We ran TASK on a Si vacancy with added 2 H near the interface of SiO2 on Si(001) (model 3) (at a depth of 3.4 Å in the Si from interface 1) (remark: one site in one model; one charge is only metastable; includes a wider rearrangement of the stack; the same calculation in HSE06 missed its lab check) and found that its +2/+1 CTL with respect to the VBM of Si is -0.10 eV, its +2/0 CTL with respect to the VBM of Si is -0.41 eV and its +1/0 CTL with respect to the VBM of Si is -0.71 eV.